Simulation summary

Q: What does r2SCAN give for CdMgP4Si2 [I-4]?
A: The gap slope with pressure is -26.7 meV/GPa, the calculated gap slope with log volume is 2.16 eV, the calculated least direct gap slope with log volume is 2.16 eV and the hydrostatic bulk modulus is 80.9 GPa.

Task: estimate the r²SCAN+rVV10 result for C12H13NO [P21].
Answer: gap slope with pressure -138 meV/GPa, calculated gap slope with log volume 1.68 eV, calculated least direct gap slope with log volume 1.68 eV and hydrostatic bulk modulus 12.2 GPa